Calculated properties

Al2InGaSe4, ultrathin sheet
functional: HSE06@PBE
calculated largest spacing between adjacent energy levels near the Fermi level: 2.793 eV
calculated HOMO-LUMO gap: 2.793 eV

Nb3Co8Al (space group C2/m)
functional: r²SCAN
remark: doubtful: it includes the strain energy of another functional's geometry
E_form: -0.09 eV atom⁻¹

SiGe5 (space group P21)
functional: HSEsol
calculated bandgap energy: 1.08 eV

ordered Hf0.5Ti0.5N (space group P-6m2), (11-20)-oriented surface, slab thickness = 6.1 Å
functional: PBEsol
E_vac − EF: 3.82 eV

ordered MoS1.5Se0.5 (space group P21/m), ultrathin sheet, 2 monolayers
functional: r2SCAN+D3(BJ)
cleavage energy: 0.45 J m⁻²

titania (TiO2) (space group Pnma), (010)-oriented surface, slab thickness = 7.5 Å
functional: HSE06
calculated bandgap energy: 4.96 eV
measured: bulk TiO2 (phase not stated): band gap 3.0 eV (bulk)

Ti2PdZn (space group P4/mmm)
functional: PBEsol
V/N: 15.1 A^3/atom

2H-Si0.5Ge0.5, (11-20)-oriented surface, slab thickness 7.8 Å, H-passivated
functional: PBEsol
ionisation energy: 4.76 eV